Computed values

| formula | case | theory | remark | effective coordination number in cation layer 1 (counted from the surface, mean of both faces) | effective coordination number in cation layer 2 (counted from the surface, mean of both faces) | effective coordination number in cation layer 3 (counted from the surface, mean of both faces) |
|---|---|---|---|---|---|---|
| substrate-free HfO$_{2}$ film 6 cation layers thick, cut parallel to the (110) plane of the tetragonal P42/nmc crystal | indexed on a 3.6 × 3.6 × 5.2 Å cell, with 2 HF taken up on each face per 26 Å² cell | r2SCAN+rVV10 | not checked against measurements; it may have no barrier to the lower form; only metastable | 7.6 | 6.4 | 6.8 |